DFT results

[r2SCAN] 4H-CSi, germanium atom occupying a silicon lattice site next to a vanadium atom occupying a silicon lattice site, 4H, Q = +1, Si–C bonds of 1.89–1.90 Å (4 bonds) at one Si site and 1.88–1.89 Å (4 bonds) at the other: average Bader charge of 4 Si atoms 4.1 Å from the defect center = 2.77 e, Bader charge of one C atom 4.5 Å from the defect center = -2.76 e, Bader charge of one Si atom 4.6 Å from the defect center = 2.77 e